Simulation summary

Compound & Symmetry & Case & Method & Remark & Result \\
\hline
C6H4Te4 & P21/c, monoclinic & - & r2SCAN+D3(BJ) & - & volume 18.3 Å³ per atom \\
TaWN2 & P-3m1 & - & PET-MAD-S 1.6 (machine-learned potential) & - & energy of formation -0.67 eV per atom \\
Fe3TiY2Ge4 & C222, orthorhombic & - & PBEsol+DMFT & - & largest lasting moment of a d shell in the paramagnet 1.718 μB; largest instantaneous moment of a d shell 2.250 μB \\
SnGe2Br6 & C2/m, monoclinic & - & r2SCAN+rVV10 & - & energy of formation -0.83 eV per atom \\
Co4Fe3Ge & P4/mmm, tetragonal & - & PET-OMat-S (machine-learned potential) & - & bulk modulus 162 GPa \\
Sc4AsS4 & C2/m & +4.5% uniaxial strain along [100] & HSE06 hybrid DFT & - & computed band gap 0.00 eV \\
PtNb2 & I4/mcm, tetragonal & - & HSE06 hybrid DFT & - & density of states within about 0.2 eV of the Fermi level 0.632 states/eV per atom \\
C4H12Br4FeP & F-43m, cubic & (001) plane strained biaxially by -1% & rVV10 & - & volume 14.6 Å³ per atom \\
HfCdF6 & P-3, trigonal & - & HSE06 hybrid DFT & - & computed band gap 5.92 eV \\
ScSiNO2 & Imma & - & TM & doubtful: it includes the strain energy of another functional's geometry & energy of formation -2.38 eV per atom \\
Pt3PdLa4Si4 & P1, triclinic & Cm ordering & PET-OMat-S (machine-learned potential) & - & volume 22.4 Å³ per atom \\
InFe2Mn & P4/mmm, tetragonal & - & r2SCAN meta-GGA & - & net moment 2.19 μB per atom \\